Simulation summary

We ran r2SCAN with spin-orbit coupling on ScSeBr [Pmmn] and found that its VB-edge spin splitting Δ_v from r2SCAN is 0.000 meV, its Rashba spin-orbit coupling strength at the top of the valence band in r2SCAN is 0.00 eV Å, its r2SCAN spin splitting at the conduction band minimum is 0.000 meV, its α_R (CBM, r2SCAN) is 0.00 eV Å and its ΔE_valley (VBM, r2SCAN) is 0.000 meV.

We ran r2SCAN with spin-orbit coupling on orthorhombic Hg2SO4 [Pmma] and found that its VB-edge spin splitting Δ_v from r2SCAN is 0.000 meV, its Rashba spin-orbit coupling strength at the top of the valence band in r2SCAN is 0.00 eV Å, its r2SCAN spin splitting at the conduction band minimum is 0.000 meV, its α_R (CBM, r2SCAN) is 0.00 eV Å and its ΔE_valley (VBM, r2SCAN) is 0.000 meV.

When monoclinic BaUO2F4 [C2/m] is calculated with r2SCAN with spin-orbit coupling, the VB-edge spin splitting Δ_v from r2SCAN is 0.000 meV, the Rashba spin-orbit coupling strength at the top of the valence band in r2SCAN is 0.00 eV Å, the r2SCAN spin splitting at the conduction band minimum is 0.000 meV, the α_R (CBM, r2SCAN) is 0.00 eV Å and the ΔE_valley (VBM, r2SCAN) is 0.000 meV.

We ran r2SCAN with spin-orbit coupling on orthorhombic W2O5Cl2 [Cmm2] and found that its VB-edge spin splitting Δ_v from r2SCAN is 4 meV, its r2SCAN spin splitting at the conduction band minimum is 2 meV, its α_R (CBM, r2SCAN) is 0.14 eV Å, its r²SCAN single-axis weight of the spin polarisation at the bottom of the conduction band is 99 % and its overall uniaxial spin fraction at the conduction band minimum in r²SCAN is 99 %.